Calculated properties

With rev-vdW-DF2, we obtain for monoclinic WTiTe₄ in Cm, no. 8 a crystal density of 7.947 g/cm³, an average distance from each atom to its closest neighbor of 2.746 Å, an a-axis lattice constant of 13.74 Å, a lattice constant b of 3.608 Å, a lattice constant c of 6.337 Å and a β angle of the conventional unit cell of 99.25 deg.

With GGA-PBE, we obtain for tetragonal TlRbSn₂I₆ in P4/mmm, no. 123 a crystal density of 4.376 g/cm³, an average distance from each atom to its closest neighbor of 3.372 Å, an a-axis lattice constant of 6.252 Å, a lattice constant c of 12.51 Å and an average distance from the Tl site to its 12 nearest neighbors of 4.361 Å.